Calculations on Dy8Si8O27 (P2/m) with DFT (r2SCAN) yield an average volume per atom of 13.2 A^3/atom.
Calculations on Ga2 Te3 (Cc, monoclinic) with r2SCAN+rVV10 yield an average volume per atom of 31.2 A^3/atom.
Calculations on Gd12Ga4O23 (Pm) with DFT (r2SCAN) yield an average volume per atom of 14.2 A^3/atom.
With DFT (r2SCAN), we obtain for Sn1 Sr3 (Pnma, orthorhombic) an average volume per atom of 42.8 A^3/atom.
With r2SCAN+rVV10, we obtain for In1 Te2 Y1 (R-3m, rhombohedral) an average volume per atom of 33.4 A^3/atom.
Calculations on Al1 La2 Mg16 (R3m, rhombohedral) with DFT (r2SCAN) yield an average volume per atom of 24.3 A^3/atom.
Calculations on ordered InSb0.125As0.875 (F-43m, cubic) with HSE06+D3 yield an average volume per atom of 28.1 A^3/atom.
With DFT (r2SCAN), we obtain for Al5 Bi1 La12 Mg3 Se27 (P1, triclinic) an average volume per atom of 26.5 A^3/atom.